First-principles data

Interstitial oxygen complexed with interstitial oxygen in HfZrO₄ (HZO) (space group Pc, monoclinic) (polar orthorhombic phase, Hf and Zr in alternate (001) planes, charge +1, spin 1/2, about C1 symmetry, nucleus: O with 1 O at 1.43 Å, 2 Hf at 2.08 to 2.15 Å and 1 Zr at 2.74 Å, part of the defect, 3.2 Å from the atom with the most spin) was studied in HSE06 (remark: this charge is never the stable one), where its principal ¹⁷O hyperfine value (smallest in size) equals 1.37 MHz, its principal ¹⁷O hyperfine value (middle in size) equals 1.40 MHz, its principal ¹⁷O hyperfine value (largest in size) equals -14.8 MHz and its core-polarization part of the isotropic ¹⁷O hyperfine coupling equals 4.39 MHz. A germanium monovacancy in α-quartz germanium oxide (charge -2, atom: O with 1 O at 1.48 Å and 1 Ge at 1.82 Å, part of the defect) was studied in HSE06 ΔSCF on r²SCAN geometries (remark: such values missed their lab check), where its core-level O 1s binding-energy shift (relative to the perfect crystal) equals 0.36 eV. Within LAK on r²SCAN geometries, an O atom (bonded to 1 In and 2 Ga; 3.41 Å from the defect) at an O vacancy (charge +2; the missing O was bonded to 1 In, 1 Ga and 2 Zn; nearest metals Zn at 2.0 Å, Ga at 2.1 Å, Zn at 2.1 Å, In at 2.9 Å and Zn at 3.1 Å) in reduced-density amorphous InGaZnO₄ (ρ = 4.75 g cm⁻³) (remark: such values missed their lab check; a learned potential made the glass) is found to have a quadrupole coupling C_Q of ¹⁷O of 5.86 MHz. Within RPBE on r²SCAN geometries, vacancy-mediated ruthenium diffusion in ZrC (zirconium monocarbide) (space group Fm-3m, cubic) (at a Zr lattice site with a paired Zr vacancy, rich limits bounded by the pure elements or by spontaneously forming vacancies, no competing compounds included) (remark: the same calculation in r2SCAN missed its lab check; a lower resting form isn't counted; a lower path may be missing; diffusion in real samples may be far faster) is found to have an activation energy of diffusion with equilibrium vacancies (Zr-rich) of 8.94 eV and an activation energy of diffusion with equilibrium vacancies (C-rich) of 8.07 eV. An H atom (of a hydroxyl; nearest O at 0.989 and 1.77 Å; its O has Zn at 2.04 Å (which has 4 O), Zn at 2.18 Å (4 O), In at 2.18 Å (6 O)) at interstitial H (charge -1; as a hydroxyl; nearest metals In at 2.5 Å, Zn at 2.5 Å, In at 2.6 Å, In at 2.6 Å and Zn at 2.7 Å) in amorphous InGaZnO_x (In/Ga/Zn molar ratio 2/1/1) was studied in r²SCAN (remark: such values missed their lab check, which had only other elements; a learned potential made the glass; metals trap two of the electrons, and in HSE06 such forms are almost never as stable as charge +1), where its quadrupole coupling C_Q of ²H equals 0.220 MHz and its field-gradient asymmetry η equals 0.08. In_i (within the layer) in free-standing single-layer InSe was studied in r²SCAN+rVV10 (remark: the same atoms are lower as another defect; such values missed their lab check), where its transition level above valence band (+1/0) equals 1.31 eV, its transition level below conduction band (+1/0) equals 0.76 eV, its transition level relative to the vacuum level (+1/0) equals -4.96 eV, its transition level above valence band (0/-1) equals 1.81 eV, its transition level below conduction band (0/-1) equals 0.27 eV and its transition level relative to the vacuum level (0/-1) equals -4.46 eV. the gas-phase reaction Hf(CH3O)(MeCp)2(CH3) + B(OH)(OSiH3)2 → Hf(OB(OSiH3)2)(CH3O)(MeCp)(CH3) + MeCpH (second reactant: a molecular model of boron's hydroxyl; surface modeled: silica; MeCpH: 1-methylcyclopentadiene) was studied in ωB97M-V//ωB97X-D3(BJ), where its Eckart tunneling factor at the highest transition state (100 °C) equals 2.6, its Eckart tunneling factor at the highest transition state (200 °C) equals 1.8, its Eckart tunneling factor at the highest transition state (300 °C) equals 1.5 and its Eckart tunneling factor at the highest transition state (400 °C) equals 1.3. Within r²SCAN+rVV10, a short-circuited TaC(111)/Al₀.₇₅Sc₀.₂₅N(0001)/TaC(111) capacitor with a wurtzite film and Ta-terminated electrodes (film thickness 8 cation layers, ordered zigzag chains of the minor cation, B1-TaC constrained to the film's in-plane lattice, abrupt junctions, one domain, polarization away from the junction considered) (remark: not checked against measurements) is found to have a distance from the film's outermost cations to the electrode's first plane of 2.62 Å, a buckling of the electrode's first plane of 0.02 Å, a Bader charge of the nearer half of the electrode of 3.80 e/nm², a mean Bader charge of the film's outermost N of -2.13 e and a greatest height of the film's N beyond its outermost cations of 0.54 Å.